harmonic transition-state theory on rev-vdW-DF2 gives the reaction OH* → H* + O* on Al/Cu-terminated η2-CuAl(001) (axes b < c < a) (remark: this method missed its lab check on barriers) a 200 °C forward rate constant, log10(k/s⁻¹) of 4.5, a 300 °C forward rate constant, log10(k/s⁻¹) of 5.9, a 400 °C forward rate constant, log10(k/s⁻¹) of 7.0 and a log10 of the reverse rate coefficient in s⁻¹ per surface site at 300 °C, for unit coverages of the reacting species of 4.6.
harmonic transition-state theory on RPBE//rev-vdW-DF2 predicts that IrCl(CO)3(ads) → Ir(CO)3(ads) + Cl(ads) on Ir(111) at a Si precoverage of 7.8 nm⁻² (slab cell with a surface area of 1.03 nm²) (remark: a bond is so stretched that an adsorbate may be little more than its pieces; it may split as it lands; the surface itself rearranges; may be too fast, as any rise to the separated fragments isn't counted) has a 200 °C forward rate constant, log10(k/s⁻¹) of 12.5, a 300 °C forward rate constant, log10(k/s⁻¹) of 12.5 and a 400 °C forward rate constant, log10(k/s⁻¹) of 12.5.
harmonic transition-state theory on optB88-vdW//rev-vdW-DF2 gives the reaction ZrCl4* + AlCl3* → AlCl4* + ZrCl3* on Al-terminated D023-ZrAl3(110) (remark: the same calculation in rev-vdW-DF2 missed its lab check on barriers; a much lower path may exist; further bonds break past the saddle) a log10 of the forward rate constant in site⁻¹ s⁻¹ at 200 °C and unit coverages of -7.6, a log10 of the forward rate constant in site⁻¹ s⁻¹ at 300 °C and unit coverages of -4.1, a log10 of the forward rate constant in site⁻¹ s⁻¹ at 400 °C and unit coverages of -1.6 and a log10 of the reverse rate coefficient in s⁻¹ per surface site at 300 °C, for unit coverages of the reacting species of 3.6.
harmonic transition-state theory on RPBE//rev-vdW-DF2 gives the reaction Ni(CH2CHCH2)(Cp)* → Ni(Cp)* + CH2CHCH2* on Al/Ni-terminated NiAl(110) precovered with 12.8 Al per nm² (slab cell with a surface area of 0.94 nm²) (remark: the surface itself rearranges; the barrier may be far too high, as the path may not begin at the reactant's lowest pose; may be too fast, as any rise to the separated fragments isn't counted) a 200 °C forward rate constant, log10(k/s⁻¹) of -0.6, a 300 °C forward rate constant, log10(k/s⁻¹) of 1.8 and a 400 °C forward rate constant, log10(k/s⁻¹) of 3.6.
harmonic transition-state theory on RPBE//rev-vdW-DF2 predicts that the reaction H2O2* → 2 OH* on Rh(111) precovered with 1.3 hfac per nm² (1.57 nm² cell, hfac: hexafluoroacetylacetonate) (remark: an adsorbed state may be short-lived; the saddle is mainly another motion than the bond's breaking) has a 200 °C forward rate constant, log10(k/s⁻¹) of 10.8, a 300 °C forward rate constant, log10(k/s⁻¹) of 11.0 and a 400 °C forward rate constant, log10(k/s⁻¹) of 11.2.
harmonic transition-state theory on optB88-vdW//rev-vdW-DF2 gives HCOOH(ads) → HCOO(ads) + H(ads) on Mo(321) at a Cl precoverage of 7.2 nm⁻² (slab cell with a surface area of 1.11 nm²) (remark: the same calculation in rev-vdW-DF2 missed its lab check on clean surfaces' barriers; the layer rearranges into a higher form than its reference, and a lower one may exist) a 200 °C forward rate constant, log10(k/s⁻¹) of 11.9, a 300 °C forward rate constant, log10(k/s⁻¹) of 12.3 and a 400 °C forward rate constant, log10(k/s⁻¹) of 12.6.
harmonic transition-state theory on RPBE//rev-vdW-DF2 gives chd* → cyclo[CH2CHCHCHCHCH]* + H* over ruthenium (0001) precovered with 2.0 CH2CHCHCH2 adsorbates per nm² (1.02 nm² cell, chd: 1,3-cyclohexadiene) (remark: the barrier may be too high, as the path starts above the reactants' lowest state; may be too fast, as any rise to the separated fragments isn't counted) a 200 °C forward rate constant, log10(k/s⁻¹) of 10.0, a 300 °C forward rate constant, log10(k/s⁻¹) of 10.5 and a 400 °C forward rate constant, log10(k/s⁻¹) of 10.9.
harmonic transition-state theory on rev-vdW-DF2 predicts that the splitting of SiF3CH3* into CH3* and SiF3* on the (010) face of NiSi terminated by nickel and silicon (b the shortest axis, c the longest) (remark: this method missed its lab check on barriers; only an estimate, as no saddle converged) has a 200 °C forward rate constant, log10(k/s⁻¹) of 1.2, a 300 °C forward rate constant, log10(k/s⁻¹) of 2.9, a 400 °C forward rate constant, log10(k/s⁻¹) of 4.1, a log10 of the reverse rate coefficient in s⁻¹ per surface site at 300 °C, for unit coverages of the reacting species of -1.8 and a log10 of the reaction probability per incident gas molecule at 300 °C of -10.5.
harmonic transition-state theory on rev-vdW-DF2 gives the dissociation of adsorbed Si3H8 into adsorbed SiH3SiHSiH3 and adsorbed H on the Si-terminated (111) surface of CoSi2 precovered with 3.4 ethylcyclopentadienyl (EtCp) per nm² (slab cell with a surface area of 1.49 nm²) (remark: this method missed its lab check on clean surfaces' barriers; the layer has a lower arrangement that the search missed) a 200 °C forward rate constant, log10(k/s⁻¹) of -9.3, a 300 °C forward rate constant, log10(k/s⁻¹) of -5.9, a 400 °C forward rate constant, log10(k/s⁻¹) of -3.5 and a base-10 logarithm of the reaction probability per incident gas molecule at 300 °C, if not blocked by the layer of -18.8.
harmonic transition-state theory on RPBE//rev-vdW-DF2 gives the reaction Al(C2H5)2(Cp)* → Al(C2H5)(Cp)* + C2H5* on Al/Cu-terminated θ-CuAl2(101) a 200 °C forward rate constant, log10(k/s⁻¹) of 6.2, a 300 °C forward rate constant, log10(k/s⁻¹) of 7.1, a 400 °C forward rate constant, log10(k/s⁻¹) of 7.8, a log10 of the reverse rate coefficient in s⁻¹ per surface site at 300 °C, for unit coverages of the reacting species of 5.1 and a log10 of the reaction probability per incident gas molecule at 300 °C of -11.6.
harmonic transition-state theory on optB88-vdW//rev-vdW-DF2 gives the dissociation of adsorbed SiH2I2 into adsorbed SiHI2 and H on the O-covered, Si-terminated Mo3Si(110) surface (17.0 O nm⁻²) (slab cell with a surface area of 1.35 nm²) (remark: the same calculation in rev-vdW-DF2 missed its lab check on clean surfaces' barriers; the surface itself rearranges; the layer rearranges into a lower form than its reference; it may split as it lands; the layer has a lower arrangement that the search missed; the barrier may be too high, as the path starts above the reactants' lowest state; the saddle has no imaginary mode on a rigid slab; counts from the reactant's rearranged layer; the top may be too high, as its layer is in a higher form than the reactant's; the search may have missed a lower arrangement of the layer; may include a further rebuilding of the surface; the saddle is mainly another motion than the bond's breaking) a 200 °C forward rate constant, log10(k/s⁻¹) of -1.3, a 300 °C forward rate constant, log10(k/s⁻¹) of 1.1 and a 400 °C forward rate constant, log10(k/s⁻¹) of 2.7.
harmonic transition-state theory on optB88-vdW//rev-vdW-DF2 gives the reaction IrCl(CO)3* → Ir(CO)3* + Cl* on Si-terminated IrSi(011) (axes b < a < c) precovered with 10.2 H per nm² (1.57 nm² cell) (remark: the same calculation in rev-vdW-DF2 missed its lab check on clean surfaces' barriers; the layer rearranges into a higher form than its reference, and a lower one may exist; may be too fast, as any rise to the separated fragments isn't counted) a 200 °C forward rate constant, log10(k/s⁻¹) of 4.8, a 300 °C forward rate constant, log10(k/s⁻¹) of 5.9 and a 400 °C forward rate constant, log10(k/s⁻¹) of 6.6.
harmonic transition-state theory on optB88-vdW//rev-vdW-DF2 gives the Ni(CH2CHCH2)2* → Ni(CH2CHCH2)(CH2CCH2)* + H* step on Ni-terminated δ-Ni2Si(100), indexed with b < a < c, at an Cl precoverage of 5.7 nm⁻² (slab cell with a surface area of 1.05 nm²) (remark: the same calculation in rev-vdW-DF2 missed its lab check on clean surfaces' barriers; the layer rearranges into a higher form than its reference, and a lower one may exist; DFT didn't follow the whole path; may be too fast, as any rise to the separated fragments isn't counted) a 200 °C forward rate constant, log10(k/s⁻¹) of 2.4, a 300 °C forward rate constant, log10(k/s⁻¹) of 4.3, a 400 °C forward rate constant, log10(k/s⁻¹) of 5.6 and a base-10 logarithm of the reaction probability per incident gas molecule at 300 °C, if not blocked by the layer of -0.4.
harmonic transition-state theory on rev-vdW-DF2 gives SiHCl3* → SiHCl2* + Cl* on the Si-terminated MnP-type RhSi(011) surface (b < a < c setting) with 12.6 Si nm⁻² preadsorbed (slab cell with a surface area of 1.58 nm²) (remark: this method missed its lab check on clean surfaces' barriers; the search may have missed a lower arrangement of the layer; the saddle is mainly another motion than the bond's breaking) a 200 °C forward rate constant, log10(k/s⁻¹) of 7.9, a 300 °C forward rate constant, log10(k/s⁻¹) of 8.7, a 400 °C forward rate constant, log10(k/s⁻¹) of 9.2 and a log10 of the reaction probability per incident gas molecule at 300 °C of -3.7.
harmonic transition-state theory on r2SCAN+rVV10//rev-vdW-DF2 gives the reaction Zr(CH3)Cp2* → ZrCp2* + CH3* on Si-terminated ZrSi2(021) (axes c < a < b) (remark: the same calculation in rev-vdW-DF2 missed its lab check on barriers) a 200 °C forward rate constant, log10(k/s⁻¹) of 5.9, a 300 °C forward rate constant, log10(k/s⁻¹) of 7.1, a 400 °C forward rate constant, log10(k/s⁻¹) of 8.0 and a log10 of the reverse rate coefficient in s⁻¹ per surface site at 300 °C, for unit coverages of the reacting species of -3.6.
harmonic transition-state theory on rev-vdW-DF2 predicts that SiH4* → SiH3* + H* on Co/Si-terminated CoSi(100) with 1.9 (Cp) per nm² already adsorbed (slab cell with a surface area of 1.56 nm²) (remark: this method missed its lab check on clean surfaces' barriers) has a 200 °C forward rate constant, log10(k/s⁻¹) of 12.3, a 300 °C forward rate constant, log10(k/s⁻¹) of 12.6, a 400 °C forward rate constant, log10(k/s⁻¹) of 12.7, a log10 of the reverse rate coefficient in s⁻¹ per surface site at 300 °C, for unit coverages of the reacting species of 9.4 and a base-10 logarithm of the reaction probability per incident gas molecule at 300 °C, if not blocked by the layer of 0.0.
harmonic transition-state theory on r2SCAN+rVV10//rev-vdW-DF2 predicts that Ti(CH3)Cl3* → TiCl3* + CH3* on C-precovered, Al-terminated Al3Ti(110) (10.7 C/nm²) (slab cell with a surface area of 1.4 nm²) (remark: the same calculation in rev-vdW-DF2 missed its lab check on clean surfaces' barriers; the surface itself rearranges; the layer rearranges into a lower form than its reference; an adsorbed state may be short-lived; it may split as it lands; the layer has a lower arrangement that the search missed; counts from the reactant's rearranged layer; the top may be too high, as its layer is in a higher form than the reactant's; may include a further rebuilding of the surface) has a 200 °C forward rate constant, log10(k/s⁻¹) of 6.6, a 300 °C forward rate constant, log10(k/s⁻¹) of 7.8 and a 400 °C forward rate constant, log10(k/s⁻¹) of 8.7.
harmonic transition-state theory on RPBE//rev-vdW-DF2 predicts that the reaction TaCp(CO)2* → Ta(CO)2* + (Cp)* on N-terminated ε-TaN(10-11) (remark: a pose with a barely broken bond is lower; a much lower path may exist) has a 200 °C forward rate constant, log10(k/s⁻¹) of 0.0, a 300 °C forward rate constant, log10(k/s⁻¹) of 2.3 and a 400 °C forward rate constant, log10(k/s⁻¹) of 3.9.
harmonic transition-state theory on rev-vdW-DF2 gives the SiH3N(CH3)2* → N(CH3)2* + SiH3* step on Si-terminated tetragonal-phase MoSi2(112) at an Cl pre-coverage of 8.1 nm⁻² (slab cell with a surface area of 1.24 nm²) (remark: this method missed its lab check on clean surfaces' barriers; the surface itself rearranges; the layer has a lower arrangement that the search missed; the layer rearranges into a higher form than its reference, and a lower one may exist; may include a further rebuilding of the surface; may be too fast, as any rise to the separated fragments isn't counted) a 200 °C forward rate constant, log10(k/s⁻¹) of -22.9, a 300 °C forward rate constant, log10(k/s⁻¹) of -17.1 and a 400 °C forward rate constant, log10(k/s⁻¹) of -13.0.
harmonic transition-state theory on optB88-vdW//rev-vdW-DF2 predicts that H transfer from adsorbed H2O2 to adsorbed acac, giving Hacac* + OOH*, on Pt(111) (Hacac: acetylacetone (enol), acac: acetylacetonate) (remark: the same calculation in rev-vdW-DF2 missed its lab check on barriers; a lower minimum lies just before the saddle) has a log10 of the forward rate constant in site⁻¹ s⁻¹ at 200 °C and unit coverages of 12.8, a log10 of the forward rate constant in site⁻¹ s⁻¹ at 300 °C and unit coverages of 12.6 and a log10 of the forward rate constant in site⁻¹ s⁻¹ at 400 °C and unit coverages of 12.5.
harmonic transition-state theory on r2SCAN+rVV10//rev-vdW-DF2 gives the reaction SiF2N(CH3)2* → N(CH3)2* + SiF2* on Si-terminated Mo5Si3(110) (remark: the same calculation in rev-vdW-DF2 missed its lab check on barriers) a 200 °C forward rate constant, log10(k/s⁻¹) of 5.2, a 300 °C forward rate constant, log10(k/s⁻¹) of 6.8, a 400 °C forward rate constant, log10(k/s⁻¹) of 7.9 and a log10 of the reverse rate coefficient in s⁻¹ per surface site at 300 °C, for unit coverages of the reacting species of 4.2.
harmonic transition-state theory on RPBE//rev-vdW-DF2 predicts that the reaction Ti(CH3CH(CH3)O)* → Ti(CH3C(CH3)O)* + H* on Si/Ti-terminated Ti5Si3(0001) (remark: the program warned about an electronic state) has a 200 °C forward rate constant, log10(k/s⁻¹) of 7.8, a 300 °C forward rate constant, log10(k/s⁻¹) of 8.7, a 400 °C forward rate constant, log10(k/s⁻¹) of 9.3 and a log10 of the reverse rate coefficient in s⁻¹ per surface site at 300 °C, for unit coverages of the reacting species of 3.8.
harmonic transition-state theory on r2SCAN+rVV10//rev-vdW-DF2 predicts that the reaction HfCpNCl* → HfCpCl* + N* on Hf/N-terminated HfN(100) (remark: the same calculation in rev-vdW-DF2 missed its lab check on barriers) has a 200 °C forward rate constant, log10(k/s⁻¹) of -15.7, a 300 °C forward rate constant, log10(k/s⁻¹) of -10.8, a 400 °C forward rate constant, log10(k/s⁻¹) of -7.3 and a log10 of the reverse rate coefficient in s⁻¹ per surface site at 300 °C, for unit coverages of the reacting species of 7.1.
harmonic transition-state theory on RPBE//rev-vdW-DF2 predicts that the reaction SiH2I2* → SiHI2* + H* on Si-terminated PtSi(011) (axes b < a < c) precovered with 3.8 CH2CHCH2 per nm² (slab cell with a surface area of 1.58 nm²) (remark: the barrier may be too high, as the path starts above the reactants' lowest state; the layer rearranges into a higher form than its reference, and a lower one may exist; the reactant is unbound in this method, so this means little) has a 200 °C forward rate constant, log10(k/s⁻¹) of 0.6, a 300 °C forward rate constant, log10(k/s⁻¹) of 2.7 and a 400 °C forward rate constant, log10(k/s⁻¹) of 4.2.